Calculated properties

We ran rev-vdW-DF2 on the (100) facet of AlPd [#198] (outer planes as cut: AlPd/AlPd/Pd/Al at depths of 0.0/1.0/2.4/2.5 Å) (remark: not checked against measurements) and found that its surface energy is 1.58 J/m².
We ran LDA on r2SCAN+rVV10 geometries on a free-standing fluorite (Fm-3m) CeO₂(110) slab with 8 cation layers (each surface carrying 2 added H₂O per 42 Å²) (remark: the same calculation in r2SCAN+rVV10 missed its lab check) and found that its surface energy (mean of both faces, relative to the crystal and free H2O at 0 K) is 0.36 J/m² and its energy change from the bare film (per H2O taken up, negative if favorable) is -1.272 eV.
When a freestanding HfO₂ membrane with (010) faces and 4 cation layers, derived from the polar oIII polymorph (Pca2_1) (polarization along c, H₂O adsorbed on both sides, 2 per side per 26 Å² surface cell) is calculated with LDA on r2SCAN+rVV10 geometries (remark: the same calculation in r2SCAN+rVV10 missed its lab check), the surface energy (mean of both faces, relative to the crystal and free H2O at 0 K) is -0.50 J/m² and the energy change from the bare film (per H2O taken up, negative if favorable) is -2.148 eV.
When an unsupported (110) nanosheet comprising 2 cationic layers of t-ZrO₂ (P42/nmc) (indexing cell 3.6 Å × 3.6 Å × 5.2 Å, H₂O uptake of 2 per 26 Å² per side) is calculated with r2SCAN+rVV10 (remark: this method missed its lab check), the surface energy (mean of both faces, relative to the crystal and free H2O at 0 K) is -0.22 J/m².
When an unsupported (101) nanosheet comprising 5 cationic layers of t-Hf₀.₅Zr₀.₅O₂ (P42/nmc) (hkl relative to a 3.6 Å × 3.6 Å × 5.2 Å cell, alternating Hf and Zr cation planes, each surface covered with 3 HCl per 45 Å² cell) is calculated with r2SCAN on r2SCAN+rVV10 geometries (remark: not checked against measurements; it may have no barrier to the lower form; only metastable), the surface energy (mean of both faces, relative to the crystal and free HCl at 0 K) is -0.13 J/m², the energy relative to the bulk monoclinic (P21/c) phase and free HCl at 0 K is 78.0 meV per cation and the energy change from the bare film (per HCl taken up, negative if favorable) is -1.317 eV.
We ran r2SCAN on r2SCAN+rVV10 geometries on a free-standing (01-11) film of 6 cation layers cut from hexagonal (P-3m1) La2O3 (indexed on a 3.9 × 3.9 × 6.1 Å cell, in-plane lattice relaxed, with areas as cut, bare) (remark: not checked against measurements) and found that its surface energy (mean of both faces) is 0.74 J/m², its energy relative to the bulk hexagonal (P-3m1) phase is 209.6 meV per cation and its magnitude of the difference between its faces' vacuum levels is 0.00 eV.
We ran RPBE on rescaled PBEsol geometries on the (523) surface of Mo [Im-3m] (unreconstructed, vicinal to (211)) (remark: not checked against measurements) and found that its surface energy is 2.82 J/m². Experimentally, Mo (Im-3m) has a mean surface energy of 1.96 J/m² (at melting point).
We ran rev-vdW-DF2 on the (101̄3) facet of VSi₂ [#180] (outer planes as cut: Si2/V/Si2/Si at depths of 0.0/0.3/0.6/0.9 Å) (remark: not checked against measurements) and found that its surface energy (at mid-range chemical potentials) is 2.51 J/m², its surface energy (Si-poor limit) is 2.55 J/m² and its surface energy (Si-rich limit) is 2.47 J/m².
When the (101) facet of Rh₂Si [#62] (outer planes as cut: Rh/Rh/Si/Rh at depths of 0.0/0.8/1.2/1.4 Å, axes: 5.5 × 3.9 × 7.4 Å) is calculated with RPBE//rev-vdW-DF2 (remark: not checked against measurements), the surface energy (at mid-range chemical potentials) is 2.02 J/m².
We ran r2SCAN+rVV10//rev-vdW-DF2 on the (0001) facet of TaSi₂ [#181] (remark: not checked against measurements) and found that its surface energy is 2.78 J/m².
When an unsupported ultrathin film of rutile-phase TiO₂ (P42/mnm) consisting of 6 cation planes parallel to (101) (2×1 cell, with 2 × (O replaced by 2 F) on each face per 50 Å² cell) is calculated with LDA on r2SCAN+rVV10 geometries (remark: not checked against measurements), the surface energy (mean of both faces, relative to the crystal and free HF and H2O at 0 K) is 0.03 J/m², the energy change from the bare film (per O replaced by 2 F, taking up HF and giving off H2O, negative if favorable) is -2.089 eV and the magnitude of the difference between its faces' vacuum levels is 0.00 eV.
When an unsupported ultrathin film of rutile-phase SnO₂ (P42/mnm) consisting of 8 cation planes parallel to (001) (adsorbate-free) is calculated with r2SCAN on r2SCAN+rVV10 geometries (remark: not checked against measurements), the surface energy (mean of both faces) is 2.13 J/m², the energy relative to the bulk rutile (P42/mnm) phase is 748.9 meV per cation and the magnitude of the difference between its faces' vacuum levels is 0.00 eV.
We ran r2SCAN+rVV10 on a free-standing (10-10) film of 12 cation layers cut from α (corundum, R-3c) Al2O3 (indexed on a 4.8 × 4.8 × 13.0 Å cell, bare) (remark: not checked against measurements) and found that its surface energy (mean of both faces) is 2.66 J/m², its energy relative to the bulk α (corundum, R-3c) phase is 425.8 meV per cation and its magnitude of the difference between its faces' vacuum levels is 0.00 eV.
We ran LDA on rescaled PBEsol geometries on the (221) surface of NiSi2 (fluorite structure, unreconstructed, terrace ending in a whole Si-Ni-Si layer, vicinal to (111), second lowest-energy edge termination in PBEsol at midway chemical potentials, whose least coordinated atom is Ni with 4 neighbours, with 1 fewer Si atom per period than the crystal and its terraces would have) (remark: not checked against measurements) and found that its surface energy (chemical potentials midway between the pure elements' limits) is 1.58 J/m².
When a free-standing (100) film of 5 cation layers cut from body-centred tetragonal (P42/mnm) ZnO (indexing cell: 5.5 × 5.5 × 3.3 Å, adsorbates: none) is calculated with r2SCAN on r2SCAN+rVV10 geometries (remark: not checked against measurements), the surface energy (mean of both faces) is 0.77 J/m², the energy relative to the bulk wurtzite (P63mc) phase is 236.9 meV per cation, the energy of the crystal that it was cut from relative to the bulk wurtzite (P63mc) phase is 65.5 meV per cation and the magnitude of the difference between its faces' vacuum levels is 0.00 eV.